Simulation summary

When red lead (Pbam) ((100) biaxial strain, ε = +0.75%) is calculated with DFT (PBEsol), the static εr is 27.2. In experiments on unstrained Pb3O4 (P42/mbc), the static permittivity is 17.8 (at 400 MHz).

When WMg2CaO6 (R3) is calculated with r2SCAN meta-GGA, the static εr is 14.4.

When Ag3LiNa2C6 (R32) (uniaxial strain ∥ [11-20]: +0.75%) is calculated with r2SCAN meta-GGA, the static εr is 5.0.

When AlScSi2O7 (C2) is calculated with r2SCAN meta-GGA, the static εr is 11.0.

When Ta2BaK2O7 (I4/mmm) (keeping the K2SrTa2O7 lattice) is calculated with r2SCAN meta-GGA, the static εr is 30.2.

We ran r2SCAN meta-GGA on RhCaO6I (P312) and found that its static εr is 9.3.

When Ag2CdI4 (I-42m) (+2.4% biaxial strain in the (100) plane, other dimensions held) is calculated with r2SCAN meta-GGA, the static εr is 6.4.

When HfMg2O4 (C2/m) ((100) biaxial strain, ε = -2.25%) is calculated with DFT (PBEsol), the static εr is 12.9.